Computed values

Ge impurity in scandium trialuminide (Pm-3m, No. 221) (chemical-potential range limited by precipitation of the pure elements or by vacancies forming spontaneously, without other compounds as competing phases) was studied in PBEsol on r2SCAN geometries (remark: the same calculation in r2SCAN missed its lab check), where its equilibrium activation energy of diffusion by Al vacancies, from its most stable site (Al-rich) equals 2.47 eV and its equilibrium activation energy of diffusion by Al vacancies, from its most stable site (Sc-rich) equals 1.84 eV.
Within PBEsol on r2SCAN geometries, dissolved Rh in CuAl2 (I4/mcm) (rich limits set by the pure elements or spontaneous vacancies, ignoring other compounds) (remark: the same calculation in r2SCAN missed its lab check; this route is in doubt) is found to have an equilibrium activation energy of diffusion by Al vacancies, from its most stable site (Cu-rich) of 2.75 eV and an equilibrium activation energy of diffusion by Al vacancies, from its most stable site (Al-rich) of 3.80 eV.
Si impurity in titanium trialuminide (I4/mmm, No. 139) (chemical-potential range limited by precipitation of the pure elements or by vacancies forming spontaneously, without other compounds as competing phases) was studied in RPBE on r2SCAN geometries (remark: the same calculation in r2SCAN missed its lab check; this route is in doubt), where its equilibrium activation energy of diffusion by Al vacancies, from its most stable site (Ti-rich) equals 2.62 eV and its equilibrium activation energy of diffusion by Al vacancies, from its most stable site (Al-rich) equals 3.14 eV.